Simulation summary

| Crystal | Space group | Case | Method | Remark | Result |
|---|---|---|---|---|---|
| GeSi3 | P2/m | -1.5% biaxial strain in the (010) plane | optB88-vdW | - | lowest optical phonon frequency at Γ (imaginary shown as negative) 76.20 cm⁻¹ |
| Hf3Te2 | I4/mmm | +1.5% uniaxial strain along [100] | rVV10 | - | lowest optical phonon frequency at Γ (imaginary shown as negative) 57.11 cm⁻¹ |
| trigonal ditantalum silicide | P$\bar{3}$m1, #164 | -2% equibiaxial strain in (10$\bar{1}$0) | MACE-MPA-0 (machine-learned potential) | - | lowest optical phonon frequency at Γ (imaginary shown as negative) 97.06 cm⁻¹ |
| monoclinic Ni$_2$W$_3$ | C2/m, #12 | - | EAM (force field) | - | lowest optical phonon frequency at Γ (imaginary shown as negative) 101.7 cm⁻¹ |
| tetragonal Zn$_2$AgMg | P4/mmm, #123 | - | vdW-DF-cx | - | lowest optical phonon frequency at Γ (imaginary shown as negative) 116.5 cm⁻¹ |
| hexagonal ordered ScTe$_{0.5}$Se$_{0.5}$ | P$\bar{6}$m2, #187 | - | LDA | - | lowest optical phonon frequency at Γ (imaginary shown as negative) 141.8 cm⁻¹ |
| cubic CoRhMnSi | F$\bar{4}$3m, #216 | - | r²SCAN | - | lowest optical phonon frequency at Γ (imaginary shown as negative) 231.2 cm⁻¹ |
| cubic GaCoRuTi | F$\bar{4}$3m, #216 | under an applied pressure of 4 GPa | GGA-PBEsol | - | lowest optical phonon frequency at Γ (imaginary shown as negative) 236.0 cm⁻¹ |
| CrBiO4 | C2/c | - | GGA-PBEsol | doubtful: it relaxed to a cell whose proportions differ from the given one's by over 8% | lowest optical phonon frequency at Γ (imaginary shown as negative) 72.65 cm⁻¹ |
| trigonal ZrHf$_3$Se$_5$Te$_3$ | P3m1, #156 | - | r²SCAN+rVV10 | - | lowest optical phonon frequency at Γ (imaginary shown as negative) 14.35 cm⁻¹ |
| tetragonal InAg$_3$Mg$_4$ | P4/mmm, #123 | - | GGA-PBEsol | - | lowest optical phonon frequency at Γ (imaginary shown as negative) 48.89 cm⁻¹; phonon-limited basal-plane resistivity at room temperature 7.255 micro-ohm cm; phonon contribution to the c-axis resistivity at room temperature 7.768 micro-ohm cm; λ$_e$-ph 0.328; electron MFP at room temperature 16.34 nm |
| TlGa3Al2Sb6 | P3m1 | - | r²SCAN | - | lowest optical phonon frequency at Γ (imaginary shown as negative) 22.67 cm⁻¹ |